Computed values

[WC] Mn3Mo [Immm], under biaxial strain of -1.6% in the (001) plane: magnetic moment = 0.8 μ_B/atom
[r²SCAN] ordered Rb2S0.5Se0.5 [P4/mmm] (remark: doubtful): hole conductivity effective mass (directional harmonic mean) = 2.898 m0
[SevenNet-0 (machine-learned potential)] CoIr3Sb4S4 [R3]: Hill shear modulus = 36.08 GPa, polycrystalline Young's modulus (Hill) = 98.23 GPa, c11 = 169.6 GPa, c12 = 97.22 GPa, c13 = 93.77 GPa, c33 = 156.6 GPa
[r²SCAN] FeNiF6 [R-3] (remark: doubtful: the run may have ended in a false, metastable or unconverged electronic or spin state): average nearest-neighbor distance ⟨dNN⟩ = 1.890 Å, ⟨d⟩ from the Fe site to its 6 NNs = 1.885 Å